DFT results

According to r²SCAN ΔSCF, an yttrium-on-gallium substitution in cubic GaP (charge 0, atom: Ga with 4 P at 2.36 Å, 5.4 Å from the defect) (remark: such values missed their lab check, which had only other elements; one k-point can split like atoms by about 0.3 eV) has a Ga 2p BE shift vs. pristine crystal of 0.02 eV, an initial-state term of ΔE_B(Ga 2p) (defective minus perfect crystal) of 0.02 eV and a screening contribution to the Ga 2p binding-energy shift with respect to the pristine crystal of 0.00 eV.